DD-r2SCAN run on HfZrO4 (HZO) in Pc, monoclinic, pair made of a H interstitial and C substituting for O (H_{i}–C_{O}), on the O site with 2 Hf + 2 Zr neighbours at a mean 2.19 Å, net spin 1 μB at charge -2 and 0 μB at charge -3, in a metastable form at charge -2 (remark: one charge is never the lowest (negative U); such values missed their lab check) finished: vertical emission energy for radiative electron capture at charge state -2 = 1.92 eV, vertical optical ionization energy, electron to the conduction band, initial charge state -3 = 3.91 eV